Simulation summary

Calculations on cyclo[CH2CH2CH2CH2CH2] adsorbed on Rh(111) with optB88-vdW//rev-vdW-DF2 (remark: the same calculation in rev-vdW-DF2 missed its lab check on binding energies) yield a ΔG of adsorption at 200 °C and a pressure of 10 Pa, harmonic adsorbate model of 0.42 eV, a ΔG of adsorption at 300 °C and a pressure of 10 Pa, harmonic adsorbate model of 0.66 eV and a ΔG of adsorption at 400 °C and a pressure of 10 Pa, harmonic adsorbate model of 0.90 eV. With optB88-vdW//r2SCAN+rVV10, we obtain for the reaction [CHO2]* + Ru(tmm)(CO)3 → [CHO2]Ru(tmm)(CO)2* + CO (Ru(tmm)(CO)3 = tricarbonyl(trimethylenemethane)ruthenium) at a full inhibitor layer of HCOOH (bound by HCOOH + OH* → CHO2* + H2O; 1.4 per nm²), less one molecule per cell, on SiOCH model surface of methylated a-SiO$_2$ (2.8 Si-CH$_3$/nm², 1.4 OH/nm²) (simulation cell cross-section 1.45 nm²) (remark: not checked against measurements; one patch of a glass that a learned potential made; the slab may have a lower form) a final-state energy with products adsorbed, relative to reactants at infinite separation of 0.62 eV and a reaction energy to the fully separated products, referenced to the separated reactants of 0.91 eV. Calculations on the polar o-phase of ZrO$_2$ (Pca2_1) with Sn substituting 6.25% of the cations and 3.12% of the O sites left vacant without charge compensation (stress-free, Zr$_{30}$Sn$_2$O$_{62}$ SQS supercell, one configuration) with HSE06 (remark: not checked against measurements) yield an average low-frequency dielectric constant at constant strain of 25.8, a mean high-frequency relative permittivity of 4.84, an ε$_{aa}$(0) at fixed strain, a being the long axis of 22.2, a clamped static relative permittivity along b of 27.2 and a static relative permittivity ε$_r$ along the polar c-axis at constant strain of 28.1. Calculations on the band of the bend of OH bonded to two Hf (the lower in wavenumber of 2 such; 2 modes per cell) at the reacting site before the step O-H* + WF6 → O-WF5* + HF on hydroxylated monoclinic HfO2(-111), with 2.3 terminal OH and 2.3 bridging OH per nm² (1.3 nm² cell) with PBEsol (remark: such values missed their lab check in r2SCAN+rVV10) yield an intensity-weighted ⟨ν̃_harm⟩ of 1015 cm-1. With RPBE, we obtain for a single Mo adatom on Mo(110) with 25% of the surface-layer atoms replaced by Si (remark: the same calculation in r2SCAN+rVV10 missed its lab check on metal adatoms; the added element's arrangement is assumed) an adatom adsorption energy, E$_{ads}$ = E(slab+atom) − E(slab) − E(atom) of -4.319 eV. With HSE06+D3(BJ), we obtain for an Hf2=O• dangling bond near the a-HfO$_2$/1L WS$_2$ interface (1.1 Å into the amorphous HfO2 from interface 2, total charge 0, reaction: O-H + H′2 → O-H′ + HH′) (remark: one path at one site in one model; not checked against measurements) a barrier for the forward reaction of 2.87 eV, an E$_a$,rev of 2.87 eV and a total-energy change from initial to final state of 0.00 eV. Calculations on a Ga atom (bonded to 4 O; 3.50 Å from the defect) at an O vacancy holding one H (charge -1; as H on metal; the missing O was bonded to 2 Ga and 1 Zn; nearest metals Ga at 1.8 Å, Ga at 1.9 Å, Zn at 2.4 Å, Zn at 3.1 Å and Zn at 3.3 Å) in amorphous InGaZnO4 of low density (5.24 g/cm³) with r2SCAN (remark: not checked against measurements; a learned potential made the glass; metals trap two of the electrons, and in HSE06 such forms are almost never as stable as charge +1; without the cell's charged background, about 0.2 eV higher per unit of positive charge; with the core hole its sign may differ) yield a Ga 1s binding energy shift in the initial-state approximation, relative to the Ga mean in the pristine film of -0.56 eV and an initial-state chemical shift of the Ga 1s XPS binding energy from the same atom's defect-free value of 0.24 eV. Calculations on a pair made of a H interstitial and a vacant O site ($\mathrm{H_{i}}$–$\mathrm{Va_{O}}$) in α-alumina in #167 (charge 0, spin 1/2, about C1 symmetry, nucleus: Al with 1 H at 1.65 Å and 5 O at 1.85 to 2.00 Å, 3.43 Å from the atom with the most spin) with PBEsol on HSE06 geometries (remark: this charge is never the stable one; the isotropic part lacks core polarization) yield an isotropic ²⁷Al HFCC of 251 MHz and a ²⁷Al dipolar hyperfine coupling b (A$_∥$ = a$_{iso}$ + 2b) of 10.9 MHz. With r2SCAN + spin-orbit coupling, we obtain for NbOsTe$_4$ in #31 (r2SCAN-relaxed structure, a < b < c) (remark: without dispersion, so weakly bound layers or chains may lie too far apart) a ρλ along the a axis at constant λ of 26.3 ×10⁻¹⁶ Ω m², a b-axis ρ₀λ figure of merit in the constant-mean-free-path approximation of 118 ×10⁻¹⁶ Ω m², a ρλ along the c axis at constant λ of 239 ×10⁻¹⁶ Ω m² and a ρλ product (constant mean free path, from the direction-averaged conductivity) of 59.2 ×10⁻¹⁶ Ω m². With transition-state theory on optB88-vdW//r2SCAN+rVV10, we obtain for the reaction Si-H* + PCl3 → Si-Cl* + PHCl2 on Si(100)-(2×1):H with one H per dimer atom (1.18 nm² slab cell, gas phase at 10 Pa) (remark: r2SCAN+rVV10 missed its lab check on sticking probabilities) an Arrhenius E$_a$ of the reaction from the adsorbed state at 250 °C of 1.06 eV, a log10 of the forward rate constant from the adsorbed state (s⁻¹) at 250 °C of 2.2, a log10(k_−1/s⁻¹) for the reverse step at 250 °C of -2.7 and a log10 of the reactive sticking coefficient at 250 °C of -10.5. Calculations on the reaction SiH3* + H* → SiH2* + H2(g) (elimination from an adsorbed fragment; the group's H leaves with the other site's H) at two bonded surface atoms (Ge-SiH3 and Ge-H) on otherwise hydrogen-covered silicon (110) surface (periodic surface cell, 1.25 nm²) with r2SCAN+rVV10 yield a transition-state interatomic distance of the H–H bond made in the reaction of 0.82 Å, a TS bond length of the Si–H bond that is cleaved of 2.09 Å, a TS bond length of the Ge–H bond that is cleaved of 2.26 Å and a lower bound on the TS imaginary frequency of 264 cm-1. Calculations on Si–O bond cleavage in Si(OH)F$_2$-OSiH$_3$ (a cluster model of SiO$_2$) by F⁻ in aqueous solution (no further explicit waters, etchant at 1 mol/L, associative path) with PBE0-D3(BJ)/SMD//B3LYP-D4 (remark: this method missed its lab check; the change with temperature is unreliable; with so few waters the separated reactants lie too high, so the etchant seems too reactive) yield a log10 of the Eyring rate constant per bond (s⁻¹) at 80 °C and 1 M etchant of -0.2.